Compound; Symmetry; Case; Theory; Remark; Result
inward diffusion of S at the Si-terminated MnP-type RhSi(011) surface; -; axis convention b < a < c, θ(S) = 1.3 nm⁻², hop from the preferred site 0–2.15 Å deep to the preferred site 2.15–4.3 Å deep; BEEF-vdW on rescaled rev-vdW-DF2 geometries; "not checked against measurements; metastable, as a structure with a displaced host atom lies over 1 eV lower; a whole plane shifted sideways, so it may depend on the slab's size; a lower route may have been missed; the saddle leads to a state with a displaced host atom; not the effective barrier, as the route passes a lower minimum that would trap the atom"; ETS − EIS without zero-point energy 1.77 eV
cubic Y2O3; Ia-3; Ni on Y's site, on the Y site with 6 O neighbours at a mean 2.28 Å, net spin 1 μB at charge 0 and 2 μB at charge -1; DD-r2SCAN; "the carrier changes its orbital on the way; such barriers missed their lab check, and real ones can be far lower"; ΔEb for electron capture, q = 0 (classical, from potential energy curves along the configuration coordinate) 2.05 eV
hexagonal La2O3; P-3m1; Ti on La's site, net spin 1 μB at charge 0 and 0 μB at charge -1, in a metastable form at charge -1; DD-r2SCAN; "a lower electronic state was found; such values missed their lab check"; vertical excitation energy from the defect level to the CBM, initial charge state -1 1.64 eV
bare Ge(100), with buckled dimers (p(2×2)); -; "N atom (in C2H6N; bonded to 2 C, and to Ge of the surface) of the adsorbed product of the step ZrCp(NMe2)3 → Zr(C5H5)(NMe2)2* + NMe2*, coverage 0.78 per nm²"; r2SCAN ΔSCF on r2SCAN+rVV10 geometries; "not checked against measurements; the product may have lower forms"; "N 1s CLS relative to gas-phase ZrCp(NMe2)3 reference (N bonded to 2 C and Zr, mean over 3 atoms) -0.27 eV; initial-state part of the N 1s shift (relative to N bonded to 2 C and Zr in gaseous ZrCp(NMe2)3, a mean over 3 such atoms) 1.29 eV; final-state (screening) part of the N 1s shift (relative to N bonded to 2 C and Zr in gaseous ZrCp(NMe2)3, a mean over 3 such atoms) -1.56 eV"
bare amorphous InGaZnO4; -; one impact of a neutral 25 eV H atom, incident along the normal, aimed at a point 0.1 Å from the highest In atom, on a line that passes 1.69 Å from O at the top and 0.10 Å from In 1.2 Å below the top, slab at 0 K, depths below the host's highest atom, negative above it; r2SCAN molecular dynamics; "the pseudopotentials make the closest collision's repulsion too high; one trajectory, not a mean; a learned potential made the glass"; "potential energy gained by the system at time 5.4 fs 3.57 eV; potential energy gained by the system at time 6.4 fs 0.03 eV; potential energy gained by the system at time 7.3 fs -0.09 eV; potential energy gained by the system at time 8.2 fs -0.03 eV; potential energy gained by the system at time 49.1 fs 0.44 eV"
β-Si3N4(0001) with 6.0 F and 6.0 NH per nm²; -; "C atom (bonded to 3 H and C; one of 2 alike) of intact adsorbed AlMe2(OiPr), at a coverage of 0.67/nm²"; r2SCAN ΔSCF on r2SCAN+rVV10 geometries; "not checked against measurements; at best metastable, as a reacted form is lower"; "C 1s binding energy minus that of C bonded to 3 H and one C in gaseous AlMe2(OiPr) -0.79 eV; initial-state part of the C 1s shift (relative to C bonded to 3 H and C in gaseous AlMe2(OiPr)) -0.03 eV; ΔBE_fs(C 1s) relative to C bonded to 3 H and C in gas-phase AlMe2(OiPr) -0.76 eV"
titanium trialuminide; I4/mmm; free-standing [100] NW (diameter 1.29 nm), D022 structure, 32 atoms per repeat unit (Al24Ti8), 300 K, current along the wire axis, projected onto atomic spheres; r2SCAN meta-GGA; magnetic here, unlike the bulk, perhaps spuriously; proportion of the total ballistic conductance G_bal on atoms with reduced coordination 67.0 %
amorphous In-Zn-O with In:Zn = 1:2; -; O atom (bonded to 2 In and 2 Zn at 1.96 to 2.25 Å), undefected host, quenched structure no. 5; LAK on r2SCAN geometries; "such values missed their lab check; a learned potential made the glass"; ¹⁷O C_Q -3.39 MHz
bare Pd(111) slab; -; C atom (bonded to H and 2 C, and to Pd of the surface) of intact adsorbed hexafluoroacetylacetone (enol), at a coverage of 0.95/nm²; r2SCAN+rVV10; -; "bond distance R(C–H) 1.09 Å; smallest bond length d(C–C) 1.43 Å; longest C–C bond length 1.47 Å; adsorbate–substrate bond distance d(C–Pd) 2.23 Å; z coordinate relative to the highest non-hydrogen atom of the slab without adsorbate 2.1 Å"
SiGe (F-43m) with Be replacing 3.12% of the Si atoms (7.3×10²⁰ cm⁻³); -; alloy with chemical order, periodic uncharged dopants, r2SCAN-optimized lattice of the undoped material, site-symmetry group -43m; r2SCAN meta-GGA; not checked against measurements; "mean Be nearest-neighbour bond length 2.262 Å; displacement Δr of Be relative to the host lattice site 0.00 Å; average distance from the original host atom to its nearest neighbors before substitution 2.402 Å"
In-Ga-Zn oxide (amorphous, 2:3:1 metal atomic ratio); -; "O atom (bonded to 1 In and 3 Ga; 3.08 Å from the defect) at an O vacancy (charge 0; the missing O was bonded to 2 In and 1 Ga; nearest metals Ga at 1.5 Å, In at 2.4 Å, In at 2.5 Å, Zn at 2.9 Å and Ga at 2.9 Å)"; r2SCAN meta-GGA; "such values missed their lab check; a learned potential made the glass"; "¹⁷O C_Q -2.38 MHz; asymmetry parameter η of the electric field gradient tensor 0.82"
freestanding GaN thin film with (0001) orientation and 7 cation layers derived from the wurtzite structure (P63mc); -; 2×2 supercell, 3 × (OH⁻ on the +P face, H⁺ on the −P face), 1 Y_Ga per 35 Å² cell in the middle layers; r2SCAN+rVV10; "not checked against measurements; sensitive to the arrangement of H; the k-mesh can miss a band edge"; "ionisation energy of the positively polarised face 5.15 eV; ionization potential (IP) of the negative polar face 4.30 eV; electron affinity E_vac − EC on the side with positive bound polarization charge 2.93 eV; electron affinity (negative polarization face) 2.08 eV; theoretical band-gap energy (counting any surface states) 2.22 eV"
a Si dangling bond (backed by two C and one N) with added SH near the interface of nitrided SiO2 on 4H-SiC(11-20); -; 0.7 Å into the 4H-SiC from interface 2; r2SCAN meta-GGA; "one site in one model; shallow levels aren't counted; a lower structure may be missing"; q (stable for all EF in the 4H-SiC gap) 0.00 e
amorphous HfO2 with 6.7 OH per nm²; -; "surface O atom (bonded to H and Hf, and to Hf of the adsorbate; donating an H bond to O; 1.4 Å below the adsorbate-free surface's top heavy atom) beside the adsorbed product of the step O-H* + O-HfCl3* → (O)2HfCl2* + HCl (earlier: HfCl4 binds at O-H and loses Cl as HCl), coverage 0.84 per nm²"; r2SCAN+rVV10; "one small patch, and a learned potential made the glass; the product may have lower forms"; "bond distance R(O–H) 0.97 Å; bond distance R(O–Hf) 2.13 Å; length of the O-Hf bond to the adsorbed species 2.12 Å; H···acceptor distance of the hydrogen bond donated to O 2.18 Å"
aqueous cleavage of the Si-O bond of Si(OH)3-OAs(OH)2 (a cluster model of arsenic-doped oxide) by water (helped by NH3); -; plus 3 explicit H2O, etchant conc. 1 M, proceeding associatively; LC-ωPBE-D3(BJ)/SMD//B3LYP-D4; this method missed its lab check; "Gibbs free energy of the reactant complex relative to the separated reactants at 25 °C 8.4 kJ mol⁻¹; ΔG at 25 °C from the separated reactants to the first transition state (Si–O bond formation with hydrogen transfer) 57.5 kJ mol⁻¹; ΔGIM relative to the sum of the isolated reactants (adduct intermediate, T = 25 °C) 38.8 kJ mol⁻¹; relative free energy of TS2 at 25 °C (Si-O cleavage, separated reactants taken as zero) 55.5 kJ mol⁻¹; ΔG of the product complex vs. separated reactants (25 °C) 16.3 kJ mol⁻¹"
amorphous Ga-Zn-O with Ga:Zn = 1:1; -; "O atom (neighbours Ga at 1.80 Å (which has 4 O), Ga at 1.84 Å (4 O), Zn at 2.30 Å (3 O); 3.47 Å from the defect) at an O vacancy holding one H (charge -1; as H on metal; the missing O was bonded to 1 Ga and 3 Zn; nearest metals Zn at 1.7 Å, Ga at 1.7 Å, Zn at 1.8 Å, Zn at 2.1 Å and Zn at 3.7 Å)"; r2SCAN ΔSCF; "not checked against measurements; a learned potential made the glass; it may ionize in a larger cell; metals trap two of the electrons; without the cell's charged background, about 0.2 eV higher per unit of positive charge"; O 1s XPS binding energy shift vs. the mean over O atoms in the defect-free film -0.38 eV
K_i in amorphous Hf41Si11N48; -; largest interstitial voids as initial sites, relaxed, arithmetic mean over sites; RPBE on r2SCAN geometries; "not checked against measurements; a learned potential made the glass"; solution energy referenced to bulk K 2.02 eV
GaSe-type In2SeTe homobilayer with Te-terminated inner faces and Se-terminated outer faces in AbbA CbbC stacking, In pairs in the middle of each layer; -; stacking sequence read from the bottom up, capital letters denote anions; r2SCAN+rVV10; not checked against measurements; "energy referenced to the AbbA BaaB stacking configuration 8.61 meV per unit cell; interlayer distance between facing atomic planes 3.440 Å; frequency of the shearing vibration between rigid layers 11.0 cm⁻¹; layer-breathing mode (LBM) frequency for rigid layers 19.5 cm⁻¹"
Ga_Al centre near the interface of Al2O3-capped Al0.25Ga0.75N(0001); -; 2.2 Å into the amorphous Al2O3 from interface 1, the Ga face, (0001), of Al0.25Ga0.75N against Al2O3, at a site bonded to 5 O, Fermi level at the VBM of Al0.25Ga0.75N, against α-Ga and fcc Al; HSE06 hybrid DFT; "one site in one model; a hybrid's energy for a metal is a doubtful reference; not checked against measurements"; E_form(q = 0) 2.79 eV
SiO2 with an underlying Si3N4 layer; -; "N atom (bonded to 3 Si at 1.67 to 1.75 Å; bonded to the added Si; 6.4 Å into the amorphous Si3N4 from the other interface) at interstitial Si (charge +2; 6.8 Å into the amorphous Si3N4 from the interface) in a stack"; r2SCAN ΔSCF on HSE06 geometries; "atoms' shifts narrowly missed their lab check; one small model of the interface; includes a wider rearrangement of the stack; a bond of the stack has broken; not converged with the cell's size"; N 1s chemical shift from the average binding energy in the bulk-like region of the amorphous Si3N4 in the absence of the defect 0.57 eV
hydroxylated anatase TiO2(001), with 4.7 terminal OH per nm²; -; "reaction O-H* + O-Ti(OiPr)3* → (O)2Ti(OiPr)2* + iPrOH (later ligand exchange; following O-H* + Ti(OiPr)4 → O-Ti(OiPr)3* + iPrOH; the grafted Ti is bonded to one O and one OH of the surface), 1.28 nm² cell"; rev-vdW-DF2//r2SCAN+rVV10; "r2SCAN+rVV10 missed its lab check on barriers; the path ends above the lowest product, and the step's own rise may be far lower"; overall energy barrier including desorption (largest rise from any state to a later one) 1.32 eV
amorphous In-Ga-Zn oxide (In:Ga:Zn = 1:4:1); -; "O atom (bonded to 1 In and 3 Ga; 3.17 Å from the defect) at an O vacancy (charge +2; the missing O was bonded to 1 In, 1 Ga and 1 Zn; nearest metals Zn at 2.2 Å, In at 2.4 Å, Ga at 2.7 Å, Ga at 3.2 Å and Ga at 3.8 Å)"; r2SCAN meta-GGA; "such values missed their lab check; a learned potential made the glass; the sign means little, as η is near 1"; "¹⁷O C_Q 2.26 MHz; asymmetry parameter η of the electric field gradient tensor 0.90"
reaction NiCp2(g) + 25 O3(g) → Ni(s) + 10 CO2(g) + 25 O2(g) + 5 H2O(g); -; -; r2SCAN+rVV10//rev-vdW-DF2; this method missed its lab check, putting depositions too far uphill; "reaction energy without zero-point or thermal corrections -98.04 eV; Gibbs free energy change at 200 °C for gaseous reactants and products each at 1 bar -107.09 eV; Gibbs free energy change at 300 °C for gaseous reactants and products each at 1 bar -109.09 eV; Gibbs free energy change at 400 °C for gaseous reactants and products each at 1 bar -111.03 eV"
AlH3(N(CH3)3) adsorbed on Mo(110) precovered with 8.0 Cl per nm²; -; in-plane cell area 1.12 nm²; optB88-vdW//rev-vdW-DF2; "the same calculation in rev-vdW-DF2 missed its lab check on clean surfaces; the layer rearranges into a higher form than its reference, and a lower one may exist; it may split as it lands"; energy of adsorption (negative = exothermic) -1.75 eV
dissociation of adsorbed MoOBr2 into MoOBr* and Br* on Si-terminated Mo5Si3(110); -; -; harmonic transition-state theory on r2SCAN+rVV10//rev-vdW-DF2; the same calculation in rev-vdW-DF2 missed its lab check on barriers; "200 °C forward rate constant, log10(k/s⁻¹) 1.8; 300 °C forward rate constant, log10(k/s⁻¹) 3.9; 400 °C forward rate constant, log10(k/s⁻¹) 5.3; log10(k_rev/s⁻¹) at 300 °C, per site at unit coverages 2.7"
hydroxylated m-ZrO2(-111) at a bridging OH coverage of 4.5 nm⁻²; -; "C atom (bonded to H, 2 C and Hf; C-C 1.41 to 1.42 Å, C-Hf 2.53 Å; one of 5 alike) of intact adsorbed HfCp2Cl2, at a coverage of 0.75/nm²"; PBEsol ΔSCF on r2SCAN+rVV10 geometries; "not checked against measurements; partly dissociated, with a bond stretched by over 18%; at best metastable, as a reacted form is lower; a bond of the surface opens"; core-level C 1s binding-energy shift (relative to C bonded to H, 2 C and Hf in gaseous HfCp2Cl2) -1.34 eV
theta-aluminum(III) oxide; -; gallium–hafnium complex (Ga_Al–Hf_Al), most stable geometry for each charge state; DD-r2SCAN; not checked against measurements; "defect relaxation volume in charge state +1 at EF = E_VBM 13.2 Å^3; relaxation volume in charge state +1 with the Fermi level at the conduction band minimum 20.4 Å^3; gradient of formation energy against tensile biaxial strain, (001) plane, charge +1, p-type limit (EF at VBM) -286 meV/%; strain coefficient of the formation energy for uniaxial stress along [100], tension positive, charge state q = +1, EF = VBM -65 meV/%"
SiO2 on (001) silicon (model 2); -; "regular Si-Si bond with added Cl (charge 0; spin moment 1 μB; 1.0 Å into the Si from the interface; nearest its centre are Si at 0.9 Å, Cl at 1.7 Å and Si at 1.9 Å) in a stack"; PBEsol on HSE06 geometries; "atoms' shifts narrowly missed their lab check; one small model of the interface; the named bond stays whole, and another breaks"; "initial-state Si 2p binding energy shift due to the defect, for a single atom 4.1 Å from the defect centre -0.11 eV; initial-state O 1s binding energy shift due to the defect, for a single atom 4.5 Å from the defect centre -0.11 eV; initial-state Si 2p binding energy shift due to the defect, for a single atom 4.7 Å from the defect centre 0.01 eV; initial-state O 1s binding energy shift due to the defect, for a single atom 4.7 Å from the defect centre 0.01 eV; initial-state Si 2p binding energy shift due to the defect, for a single atom 4.9 Å from the defect centre 0.00 eV; initial-state O 1s binding energy shift due to the defect, for a single atom 5.0 Å from the defect centre -0.08 eV"
Cl-covered Si0.5Ge0.5(100)(2×1) (two Cl per dimer, one on each atom); -; one impact of a neutral 50 eV Ar atom, incident at 55° from the normal, on a line that passes 1.64 Å from Cl 2.0 Å above the top and 1.44 Å from Cl 1.9 Å above the top, slab at 0 K; r2SCAN meta-GGA; "not checked against measurements; a longer run might end differently; one trajectory, not a mean"; post-impact energy of the relaxed slab and all species leaving it, kinetic energy excluded, with respect to the original slab and the isolated projectile 2.28 eV
(0001)-oriented wurtzite AlN between shorted (111)-oriented aluminum electrodes; -; 8 cation planes thick, fcc Al strained to fit the film, abrupt single-domain model, polarized from bottom to top, with one N vacancy in the outermost layer at the bottom interface, one per 58 Å², neutral cell, planes counted from the interface that the polarization points away from; r2SCAN+rVV10; "not checked against measurements; an electrode reconstructed"; "Bader charge averaged over the cations in cation plane 7 2.40 e; Bader charge averaged over the cations in cation plane 8 2.12 e"
a Si dangling bond (backed by three O) with added F near the interface of nitrided SiO2 on Si0.75Ge0.25(110) strained to Si; -; 6.1 Å into the amorphous SiO2 from interface 1; HISS; "one site in one model; shallow levels aren't counted; a lower structure may be missing"; lowest-energy charge state over the entire Si0.75Ge0.25 bandgap 0.00 e
3C-SiC; F-43m; N on C's site next to a vacancy of Si, 3C polytype, charge -1, spin 1, about C3v symmetry, nucleus: Si with 4 C at 1.83 to 1.91 Å, 1.83 Å from the atom with the most spin, mean of 6 alike; HSE06 hybrid DFT; -; "∫(ρ↑ − ρ↓) dV over the atom's Voronoi cell 0.009 electrons; integrated s spin density inside the atomic PAW sphere -0.002 electrons; Np↑ − Np↓ in the atom's PAW sphere -0.005 electrons; Nd↑ − Nd↓ in the atom's PAW sphere 0.009 electrons"